crystal & symmetry & system & functional & remark & result \\
\hline
In5AlSbPAs4 & Pm & - & PET-OMat-S (machine-learned potential) & - & θ$_D$ from elastic constants 240.6 K \\
TiTaAl$_4$ & Imma & +1.5% uniaxial deformation along [010] & DFT (PBEsol) & - & maximum distance from Al to its first-shell neighbors 2.932 Å; average lateral strain -0.417 % \\
InY$_3$Al$_2$N$_6$ & Cm & - & DFT (LDA) & doubtful: it includes the strain energy of another functional's geometry & formation enthalpy -1.4 eV per atom \\
Mg$_3$IrFeO$_6$ & R$\bar{3}$c & - & PBE+U & - & formation enthalpy -2.0 eV per atom \\